DFT results

Calculations on the reaction Be (adatom) + Al (top layer) → Be (top layer) + Al (adatom) (incorporation of an adatom) on AlN(11-20) clean surface (1.07 nm² surface cell) with r2SCAN+rVV10 yield a Bader charge of the Be atom (as an adatom) of 0.31 e and a Bader charge of the Be atom (in the top layer) of 1.71 e.
With DFT (r2SCAN), we obtain for a beryllium-for-silicon substitution (Be_{Si}) in α-quartz SiO2 a Bader charge of the Be atom (defect charge -2) of 1.78 e.
With r2SCAN+rVV10, we obtain for a beryllium-for-boron substitution (Be_{B}) in h-BN a Bader charge of the Be atom (defect charge -1) of 1.71 e.
With DFT (r2SCAN), we obtain for a beryllium-for-silicon substitution (Be_{Si}) in beta-Si3N4 (P63/m, #176) a Bader charge of the Be atom (defect charge 0) of 1.74 e, a Bader charge of the Be atom (defect charge -1) of 1.74 e and a Bader charge of the Be atom (defect charge -2) of 1.74 e.
Calculations on the reaction Be (adatom) + In (top layer) → Be (top layer) + In (adatom) (incorporation of an adatom) on clean InN(10-10) (1.61 nm² cell) with r2SCAN+rVV10 (remark: a carrier lies partly on the slab's underside) yield a Bader charge of the Be atom (as an adatom) of 1.65 e and a Bader charge of the Be atom (in the top layer) of 1.72 e.